compound & space group & case & functional & result \\
\hline
ordered In$_{0.2}$Ga$_{0.2}$Al$_{0.6}$N & Imm2 & point defect V$_{Al}^{0}$ (site 2 of 3), 50 atoms per supercell & DD-PBE0 & calculated widest gap near the Fermi level 1.635 eV; calculated gap between filled and empty levels 1.635 eV; net spin moment of the cell 3 μB; largest spin moment on one atom 0.556 μB \\
GaAl$_{2}$P$_{2}$Sb & I$\bar{4}$m2 & - & HSE06 & calculated widest gap near the Fermi level 1.629 eV; calculated gap between filled and empty levels 1.629 eV \\
Mg$_{3}$In$_{2}$SnO$_{8}$ & Cm & point defect Li$_{i}^{0}$, 28 atoms per supercell & AM05 & calculated widest gap near the Fermi level 1.393 eV; calculated gap between filled and empty levels 0.000 eV \\
cesium hexachloroselenate (Cs$_{2}$SeCl$_{6}$) & Fm$\bar{3}$m & - & HSE06 & calculated widest gap near the Fermi level 3.393 eV; calculated gap between filled and empty levels 3.393 eV \\